{"compound": "TaWC (112̄0) surface", "space_group": "P3m1", "system": "4.6 Å film", "method": "DFT (r2SCAN)", "density of states within about 0.2 eV of the Fermi level [states/eV per atom]": 0.698}
{"compound": "ZrNbMo2S8", "space_group": "P3m1", "system": "Fe substituting for Mo (site 2 of 2), 1 in 6", "method": "PBE+D3(BJ)", "density of states within about 0.4 eV of the Fermi level [states/eV per atom]": 0.388, "spin polarisation near the Fermi level [%]": 16.76, "net spin moment of the cell [μB]": 1.701, "largest spin moment on one atom [μB]": 1.251}
{"compound": "BaSrPd4As4", "space_group": "C2/m", "method": "DFT-PBE", "density of states within about 0.4 eV of the Fermi level [states/eV per atom]": 0.461}
{"compound": "ordered Mg₀.₄Hg₀.₄Zn₀.₂Te (010) surface", "space_group": "Cm", "system": "6.8 Å film", "method": "DFT-PBEsol", "mean distance to the nearest neighbour [Å]": 2.697, "distance between the film's outermost nuclei [Å]": 5.117, "shortest distance between two atoms [Å]": 2.569}
{"compound": "ordered Ge₁.₅Si₁.₅N₄", "space_group": "P6̄", "system": "neutral vacancy on the silicon sublattice, 28-atom cell", "method": "revTPSS", "remark": "doubtful: the moment doesn't fit the electron count, so bands are partly filled on this k-mesh", "net spin moment of the cell [μB]": 1.783, "largest spin moment on one atom [μB]": 0.729}
{"compound": "Mg₆P₃BrCl₂", "space_group": "R32", "method": "DFT-PBE", "volume [Å³/atom]": 24.5}
{"compound": "In₂GaPSb₂", "space_group": "I4̄m2", "method": "DFT (LDA)", "calculated band gap [eV]": 0.00}
{"compound": "YAlO₃ (112̄0) surface", "space_group": "R3̄c", "system": "10.5 Å film", "method": "hybrid DFT (HSE06)", "calculated band gap [eV]": 5.67}
{"compound": "MnBi₂Te₄", "space_group": "R3̄m", "method": "SevenNet-l3i5 (machine-learned potential)", "remark": "doubtful: it includes the strain energy of another functional's geometry", "formation energy [eV/atom]": -0.18}
{"compound": "Ge (110) surface", "space_group": "Ia3̄", "system": "7.4 Å film, hydrogen-capped", "method": "DFT (LDA)", "remark": "doubtful: it includes the strain energy of another functional's geometry", "surface energy relative to the bulk and H2 molecules [J/m²]": 0.119}
{"compound": "ordered Zr₀.₅Ti₀.₅PCl", "space_group": "Pm", "method": "hybrid DFT (HSE06)", "calculated band gap [eV]": 2.19}
{"compound": "tetragonal LaVO₄ (100) surface", "system": "3.8 Å film", "method": "DFT-PBE", "mean distance to the nearest neighbour [Å]": 1.834, "distance between the film's outermost nuclei [Å]": 2.552, "shortest distance between two atoms [Å]": 1.704}